Calculated properties

r²SCAN gives ordered Al₀.₅Ga₀.₅N (Pmc2₁) a density of 4.756 g/cm^3, a ⟨dNN⟩ of 1.902 Å, a mean Al–neighbor distance (4 nearest neighbors) of 1.891 Å and a mean Ga–neighbor distance (4 nearest neighbors) of 1.949 Å.
rVV10 gives Cu₂CrS₄ (P4̄2m) (biaxially strained by +2% in the (001) plane, cell otherwise fixed) an elastic strain energy of 6.012 meV per atom and a half-trace of the in-plane stress tensor (compression negative) of 2.247 GPa.
MACE-MPA-0 (machine-learned potential) predicts that CsCl2 (I4/mmm) (-0.5% uniaxial strain along [100]) has a volume of 43 Å^3/atom.
PBEsol+DMFT gives Rh₂Co₄AlGa₅ (I4/mmm) a maximum PM-phase persistent d-shell moment of 0.245 μ_B, a largest instantaneous d-shell magnetic moment of 1.367 μ_B and a quasiparticle mass renormalisation of 1.511.
PET-OMat-S (machine-learned potential) gives CsAgMgTe₂ (I4̄m2) a volume of 35 Å^3/atom.
PET-OMAD-S (machine-learned potential) predicts that Ti₇Au (P4/mmm) (remark: doubtful: it relaxed to a cell whose proportions differ from the given one's by over 8%) has a Voigt–Reuss–Hill shear modulus of 18.05 GPa, a VRH-averaged elastic modulus E of 51.39 GPa, a c11 of 156.9 GPa, a c12 of 88.41 GPa, a c13 of 99.54 GPa and a c33 of 124.6 GPa.
PBEsol gives Pb₂Fe₂OS₂F₂ (I4/mmm) (-2% (001) biaxial strain) an electronic density of states near the Fermi level (within about 0.2 eV) of 0.531 states/eV per atom, a DOS spin polarization near EF of -29.34 %, a highest spin moment of any atom of 2.804 μ_B, an elastic strain energy of 6.641 meV per atom and a half-trace of the in-plane stress tensor (compression negative) of -3.407 GPa.
HSE06+BSE gives lanthanum orthovanadate (LaVO₄) (I4₁/a) (initially I41/a) (remark: doubtful) a binding energy of the first direct exciton of 1.244 eV, a lowest bright exciton energy of 3.827 eV and an index of refraction n at a wavelength of 589 nm accounting for electron-hole attraction of 2.260.
r²SCAN gives Au₂As (Fm3̄m) an electronic density of states near the Fermi level (within about 0.2 eV) of 0.305 states/eV per atom, an average vF of 8.128 10⁵ m/s, a Voigt–Reuss–Hill shear modulus of 9.54 GPa, a VRH-averaged elastic modulus E of 27.78 GPa, a c11 of 114.2 GPa and a c12 of 101.0 GPa.
HSE06 predicts that YSc₂InN₄ (Pmmm) (biaxially strained by +2.25% in the (010) plane, cell otherwise fixed) has a calculated bandgap of 1.8 eV.
HSE06 gives AlIn₃O₄F₄ (P3m1) a K0 of 123 GPa.
TPSS predicts that Ga₂At₃ (I4₁/amd) (biaxially strained by +1.5% in the (110) plane, cell otherwise fixed) (remark: doubtful) has an electronic density of states near the Fermi level (within about 0.2 eV) of 0.149 states/eV per atom.
SOGGA gives Sc2InGaN4 (Pm) (on the lattice of Sc2InAlN4) a lowest ω_opt(Γ) (< 0 if imaginary) of 96.47 cm-1.
SevenNet-0 (machine-learned potential) gives NaBaAgGeSe4 (I-4) (on the lattice of NaBaAgSnSe4) (remark: without LO-TO splitting) a highest optical phonon frequency at Γ of 228 cm-1.
PBEsol gives Hg3ZnSTe3 (R3m) (+2.4% biaxial strain in the (11-20) plane, other dimensions held) an elastic strain energy of 10.61 meV per atom and a half-trace of the in-plane stress tensor (compression negative) of 2.229 GPa.
r²SCAN gives In4AlAs2Bi3 (Imm2) a lowest ω_opt(Γ) (< 0 if imaginary) of 19.91 cm-1.